DFT results

[PBE] Li₂GeWO₆(112̄0) slab (No. 148), slab thickness = 10.1 Å: mean nearest-neighbour distance = 1.846 Å, slab thickness between the outermost nuclei = 10.00 Å, shortest nearest-neighbor distance = 1.739 Å
[r2SCAN] ordered Ca₀.₇₅Sr₀.₂₅(111) slab (No. 221), slab thickness = 6.4 Å: mean nearest-neighbour distance = 3.859 Å, slab thickness between the outermost nuclei = 3.462 Å, shortest nearest-neighbor distance = 3.815 Å